Computed values

gaseous Al(NH3), name: amminealuminium | binary-encounter-Bethe (BEB) theory on G0W0 levels//ωB97X-D3(BJ) (remark: not checked against measurements; a structure keeps a stray imaginary mode) | peak position of the electron-impact ionization cross section 43 eV